Calculated properties

| Crystal | Case | Theory | Remark | Bond angle ∠(O–Ge–O) [degrees] |
|---|---|---|---|---|
| gaseous GeH2(OMe)2⁻ | doublet, anion of: dimethoxygermane | ωB97X-D3(BJ) | the ion is at best metastable | 170 |